DFT results

| Crystal | Symmetry | Functional | Result |
|---|---|---|---|
| LiUZrS4 | Imma | r2SCAN meta-GGA | local magnetic moment on U 2.27 μ_B; local magnetic moment on Zr 0.21 μ_B |
| YScMg | P4/nmm | r2SCAN meta-GGA | orbital-resolved DOS at EF for Y 4d (eV⁻¹ per Y atom) 0.87; orbital-resolved DOS at EF for Sc 3d (eV⁻¹ per Sc atom) 0.65 |